RuPt2Ni2Al5 (P4mm) by r2SCAN meta-GGA => formation energy -0.84 eV/atom
TaNb3O8F4 (Pmm2) by HSE06 hybrid DFT => formation energy -3.04 eV/atom
PdRh2Se4 (Fd-3m) by HSE06 hybrid DFT => formation energy -0.57 eV/atom
MgZn3STe3 (Pm) by MACE-MPA-0 (machine-learned potential) => formation energy -0.64 eV/atom
Co4Al5Si (C2/m) by r2SCAN meta-GGA => formation energy -0.40 eV/atom
Mn4NiPd5Cu2 (I4/mmm) by r2SCAN meta-GGA => formation energy -0.35 eV/atom
Ba2BiAs5 (Cm) by GAM (remark: doubtful: it includes the strain energy of another functional's geometry) => formation energy -0.39 eV/atom
LuZnSn2 (P4/nmm) by DFT-LDA (remark: doubtful: it includes the strain energy of another functional's geometry) => formation energy -0.42 eV/atom
TiSe3 (P21/m) by r2SCAN meta-GGA (remark: doubtful: it includes the strain energy of another functional's geometry) => formation energy -0.94 eV/atom
Zr2RuPtGe2 (Pmc21) by vdW-DF (remark: doubtful: it includes the strain energy of another functional's geometry) => formation energy -0.71 eV/atom
Zr2TiSn2Se10 (C2/m) by DFT-LDA (remark: doubtful: it includes the strain energy of another functional's geometry) => formation energy -0.90 eV/atom
Bi2Sb4S4Te5 (Cm), two-dimensional structure, 1L by HSE06+D3(BJ) (remark: doubtful: it includes the strain energy of another functional's geometry) => formation energy -0.14 eV/atom
CaPtGa (P-6m2) by r2SCAN+SOC (remark: doubtful: it includes the strain energy of another functional's geometry) => formation energy -0.89 eV/atom
Ca3Ag3PSb2 (P-62m) by r2SCAN meta-GGA => formation energy -0.79 eV/atom
Zr2Te3Se (Cm) by vdW-DF3-opt2 => formation energy -0.98 eV/atom
Pt10CuAg (Cm) by TM (remark: doubtful: it includes the strain energy of another functional's geometry) => formation energy 0.05 eV/atom